Formula; Space group; Method; E_surf [J/m^2]
KSbP2Se6(011) surface; P21, no. 4; r2SCAN+rVV10; 0.28